MACE-MPA-0 (machine-learned potential) run on Pb3Sn2SSe4 (R3m), (0001) in-plane biaxial strain of -1.5% finished: mean atomic volume = 28.3 Å3/atom
r²SCAN run on BaPdGa6 (P4/mmm), (001) in-plane biaxial strain of -1% finished: unit cell dimension a = 4.430 Å, lattice constant c = 8.140 Å, mass density = 6.881 g/cm³, average nearest-neighbor distance = 2.686 Å, minimum first-shell distance around Ga = 2.571 Å, largest Ga–ligand distance in the first coordination shell = 2.694 Å
HSE12 run on Mg5MnPt6 (Immm) (remark: not the ground state) finished: mean atomic volume = 15.4 Å3/atom
MACE-MPA-0 (machine-learned potential) run on Pt2Pd3 (I4/mmm) finished: mean atomic volume = 15.5 Å3/atom
r2SCANh run on In3GaTeSe2S (Pm) finished: computed band gap = 1.51 eV
SevenNet-l3i5 (machine-learned potential) run on Al2Ge2O7 (C2/c) finished: E_form = -2.26 eV/atom
LAK run on Cu5GaAl4 (P4/mmm) (remark: doubtful) finished: DOS within ~0.2 eV of EF = 0.206 states/eV per atom
LDA run on CH7F5N6O2S (P-1), pressure: 3 GPa (remark: doubtful) finished: electron effective mass = 8.97 m_e